Oxygen-site bromine in IrScBa2O6 in Fm-3m (site fraction 1/18) was studied in MACE-MPA-0 (machine-learned potential), where its substitution energy E_sub equals 3.4 eV. Within DFT (PBEsol), phosphorus-site arsenic in AuCaP in P6_3/mmc (site fraction 1/8) is found to have a substitution energy E_sub of 0.1 eV. Within hybrid DFT (HSE06), Ga substituting for In (4-fold site) in InBr2 in Pnna (1 in 16) (remark: doubtful: it includes the strain energy of another functional's geometry) is found to have a substitution energy E_sub of -0.1 eV. Indium-site tantalum in B2 InPd (site fraction 1/16) was studied in BEEF-vdW, where its substitution energy E_sub equals 1.2 eV. Within DFT (PBEsol), selenium-site iodine in Cd3SeTe2 in Cc (site fraction 1/6) (remark: doubtful) is found to have a substitution energy E_sub of 0.9 eV. Within r2SCAN+rVV10, gallium-site nickel (site 2 of 2) in monoclinic Ga2Se3 (site fraction 1/12) (remark: doubtful: it includes the strain energy of another functional's geometry) is found to have a substitution energy E_sub of 1.9 eV. Copper-site zinc (site 3 of 3) in Cu6Pd in R-3m (site fraction 1/24) was studied in DFT (r2SCAN), where its substitution energy E_sub equals -0.4 eV. Within hybrid DFT (HSE06), Ir substituting for Co in Sc3CoAl5 in Amm2 (1 in 4) is found to have a substitution energy E_sub of -2.2 eV.